Calculated properties

We ran PBEsol on HSE06 geometries on a Ni_Zn center in B4 OZn (charge +1, spin 3/2, about C3v symmetry, nucleus: Zn with 4 O at 1.95 to 2.04 Å, 3.22 Å from the atom with the most spin, mean of 3 alike) (remark: the isotropic part lacks core polarization) and found that its ⁶⁷Zn Fermi contact parameter a is -0.80 MHz and its ⁶⁷Zn dipolar hyperfine coupling T (A∥ = a_iso + 2T) is 0.33 MHz.
We ran HISS on interstitial H near the interface of Al2O3 on GaN(0001) (3.5 Å into the GaN from interface 2, the N face, (000-1), of GaN against Al2O3, bonded to 1 N at charge +1, bonded to 3 Ga at charge -1) (remark: one site in one model; its depth differs with its charge; the same calculation in HSE06 missed its lab check) and found that its Et − Ev (+1/-1), GaN is 3.50 eV.
We ran r2SCAN-D4//ωB97X-D3(BJ) on the gas-phase dissociative ionization e⁻ + dmae → (CH3)2NCH2CHO⁺ + H + 2 e⁻ (parent molecule: 2-dimethylaminoethoxyl radical) (remark: not checked against measurements) and found that its thermochemical reaction threshold ΔE(0 K) is 8.64 eV.
We ran r2SCAN+rVV10 on Zr-doped wurtzite Al0.75Sc0.25N with Zr on 6.25% of cation sites and charge-compensating vacancies on 2.08% of cation sites ((0001) film, -1% epitaxial strain, one Al32Sc12Zr3N48 SQS supercell, single-domain state) (remark: not checked against measurements) and found that its C11 is 311 GPa, its C12 is 162 GPa, its C13 is 128 GPa, its C33 is 233 GPa and its C44 is 99 GPa.
When an m-Hf0.5Zr0.5O2 (-111) slab in vacuum (P21/c, 6 cation layers) (Hf and Zr in alternate planes, bare, doped with 2 N for O and 1 O vacancy per 44 Å² cell, dopants in the outermost cation layer) is calculated with PBEsol on r2SCAN+rVV10 geometries (remark: the same calculation in r2SCAN+rVV10 missed its lab check), the segregation energy relative to the middle of the film (negative if favorable) is -0.473 eV per N.
When the reaction Si-O + H2O → Si-OH + H-O of one molecule with one Si-O bond in regular-density glassy SiO2 (structure created by bond switching) (one site chosen for a low-lying TS, d(Si–O) = 1.62 Å, ∠Si–O–Si = 122°, 4 O on the attacked Si, 2 Si on the leaving O) is calculated with r2SCAN on r2SCAN+rVV10 geometries (remark: barely checked against measurements; the glass is a bond-switching model; probably about 0.2 eV too low, to judge by coupled cluster on molecules; the attacked bond doesn't fully break), the relative TS energy ΔETS (w.r.t. the gas-phase reactant and guest-free glass) is 0.48 eV and the Ea (from the molecule's lowest state next to the bond) is 0.89 eV.
When Sn diffusing by the vacancy mechanism in NiSi (Pnma) (substitutional on the Si site, paired with a Si vacancy, b < a < c setting) is calculated with PBEsol on r2SCAN geometries (remark: not checked against measurements; an upper bound; activation energies built on it missed their lab check), the energy barrier for migration parallel to [010] is 1.60 eV, the Em (3D), upper bound is 1.88 eV and the energy of the highest solute–vacancy exchange transition state above the lowest-energy solute–vacancy pair is 0.58 eV.
We ran PBEsol on r2SCAN geometries on Cu migration by the vacancy mechanism in Ti3SiC2 (P63/mmc) (on Si's site, paired with a vacancy of Si) (remark: not checked against measurements; activation energies built on it missed their lab check) and found that its in-plane migration barrier, (001) plane is 0.87 eV and its energy of the highest solute–vacancy exchange transition state above the lowest-energy solute–vacancy pair is 0.48 eV.
We ran rev-vdW-DF2 on atomic N on Ru(10-15) and found that its Bader charge on the adsorbate (net) is -0.88 e, its adsorption-induced work function change at a coverage of one adsorbate per 1.35 nm² is 0.09 eV and its highest unscaled harmonic adsorbate frequency ω_max is 527 cm^-1.
We ran a mean-field microkinetic model on r2SCAN+rVV10//rev-vdW-DF2 (worse than guessing on published processes) on thermal atomic layer deposition of Mo on Mo(110) from MoBr4 and Al(CH3)3, with MoBr4 dosed first (doses: 10 Pa for 2 s then 100 Pa for 10 s, with 5 s purges) (remark: this model missed its lab check; saturation is unsure, as dense layers rebuild the surface; no growth of Mo, with solid C favoured; that may be false, as this functional puts deposition too far uphill) and found that its net Mo growth per cycle at 100 °C is 0.00 atoms/nm², its net Mo growth per cycle at 200 °C is 0.00 atoms/nm², its net Mo growth per cycle at 300 °C is 0.00 atoms/nm² and its net Mo growth per cycle at 400 °C is 0.00 atoms/nm².
We ran DFT (r2SCAN) on a Te_Si center in diamond cubic Si (Fd-3m) and found that its unpaired-electron count n_unp at a net charge of +2 is 0.0, its unpaired-electron count n_unp at a net charge of +1 is 1, its unpaired-electron count n_unp at a net charge of 0 is 0.0 and its local magnetic moment on the Te atom in charge state +1, within its PAW sphere is 0.04 μ_B.
We ran ωB97M-V//ωB97X-D3(BJ) on the gas-phase ion-pair formation e⁻ + 1,4-C6H4(NH2)2 → C6H7N2⁺ (SMILES [NH]c1ccc(N)cc1) + H⁻ + e⁻ (parent molecule: 1,4-diaminobenzene) (remark: not checked against measurements) and found that its thermochemical reaction threshold ΔE(0 K) is 9.51 eV.
When the aqueous equilibrium [Zr(OH)2(H2O)6]²⁺ + NO3⁻ + H⁺ ⇌ [Zr(NO3)(OH)(H2O)5]²⁺ + 2 H2O (ligand, in any protonation state: nitrate) is calculated with ωB97M-V/SMD//B3LYP-D4 with 12 explicit outer waters plus a DLPNO-CCSD(T) correction found without them (remark: not checked against measurements, and ωB97M-V/SMD's mean absolute error on binding constants is 1.8 log units), the logarithm of the equilibrium constant (log_10 K) at 25 °C is 3.9.
We ran ωB97M-V//r2SCAN+rVV10 on tetrakis(ethylmethylamido)hafnium adsorbed on a full inhibitor layer of trimethoxy(propyl)silane (bound by Si(nPr)(OMe)3 + H* → SiC5H13O2* + CH4O; 2.5 per nm²), less one molecule per cell, on amorphous HfO2 with 6.7 OH/nm² (in-plane cell area 1.19 nm²) (remark: not checked against measurements; crowded by its periodic images; one patch of a glass that a learned potential made) and found that its E_ads of the molecule (negative = bound) is -1.10 eV.
When Al(CH3) adsorbed on the Rh(111) surface is calculated with rev-vdW-DF2 (remark: this method missed its lab check), the E_f [reference phases: Al(s), CH4(g), H2(g)] is -1.35 eV.
We ran B2GP-PLYP-D3(BJ)//ωB97X-D3(BJ) on gaseous SnCl(OH)2 (name: chlorodihydroxotin) (remark: not checked against measurements) and found that its vertical ionization energy is 9.20 eV, its adiabatic IP is 8.28 eV, its vertical electron affinity EA_v is 2.62 eV, its adiabatic electron affinity is 3.47 eV and its first VDE of the corresponding monoanion is 4.13 eV.
When Co substituting for Al at the Σ3 (112)[1-10] symmetric tilt grain boundary in CsCl-type NiAl (one solute atom per 0.80 nm²) is calculated with DFT (r2SCAN) (remark: not checked against measurements; may not be fully relaxed), the energy of the solute at its most stable segregation site minus that on a substitutional site in bulk NiAl is -0.29 eV.
When interstitial O near the interface of amorphous HfO2 on amorphous In3GaZn2O8 (1.8 Å into the amorphous In3GaZn2O8 from interface 1, bonded to 1 Hf + 1 O at charge +2, bonded to 1 Hf + 2 Zn at charge -2) is calculated with hybrid DFT (HSE06) (remark: one site in one model; its depth differs with its charge; this method missed its lab check), the 17O isotropic hyperfine interaction at the main spin-bearing atom, charge state +2 is -44.0 MHz.
When the [Fe(NO3)3(H2O)2] species in an aqueous medium (pentagonal bipyramidal, sextet, ligand bound by 5 O; ligand, in any protonation state: nitrate) is calculated with B3LYP-D4/C-PCM with no outer waters, the largest harmonic wavenumber is 3795 cm^-1.
We ran DFT (r2SCAN) on the tetragonal polymorph of HfO2 (P42/nmc) with cerium replacing 6.25% of the host cations (lattice-matched to the polar phase's (111) plane under 0% biaxial strain, own minimum-energy orientation, cation disorder from a single Hf30Ce2O64 SQS) (remark: not checked against measurements) and found that its one third of the trace of the optical dielectric tensor is 4.89.
When the aqueous cleavage of the Ge-Ge bond of Ge(GeH3)2F-GeH3 (a cluster model of germanium) by water (3 further explicit waters, in pure water, an alternative to the lowest path found, direct path with no adduct) is calculated with ωB97M-V/SMD//B3LYP-D4 (remark: this method missed its lab check; ωB97M-V's barriers for Ge and SiGe are far above those from measured etch rates), the Gibbs free energy barrier at 25 °C (largest rise from the reactants or any preceding minimum) is 154.2 kJ/mol.
When the reaction Ti(CH3CH(CH3)OH)(CH3CH(CH3)O)3N* → Ti(CH3CH(CH3)O)3N* + CH3CH(CH3)OH* on N/Ti-terminated TiN(100) is calculated with harmonic transition-state theory on r2SCAN+rVV10//rev-vdW-DF2 (remark: the same calculation in rev-vdW-DF2 missed its lab check on barriers), the log10 of the forward rate coefficient in s⁻¹ at 200 °C is 7.4, the log10 of the forward rate coefficient in s⁻¹ at 300 °C is 8.5, the log10 of the forward rate coefficient in s⁻¹ at 400 °C is 9.2 and the log10 of the reverse rate coefficient in s⁻¹ per surface site at 300 °C, for unit coverages of the reacting species is 7.9.
When the gas-phase dissociation ZnH2⁺ → ZnH⁺ + H is calculated with ωB97M-V//ωB97X-D3(BJ) (remark: not checked against measurements), the dissociation energy (T = 0 K) is 0.57 eV.
We ran optB86b-vdW on a bilayer of WSSe (S-W-Se from the bottom) in AbA CaC stacking (sites labeled bottom to top, uppercase for anions and lowercase for cations) (remark: not checked against measurements; sensitive to the choice of valence shells) and found that its energy measured from that of the AbA BcB registry is 6.95 meV per unit cell and its interlayer distance between facing atomic planes is 3.159 Å.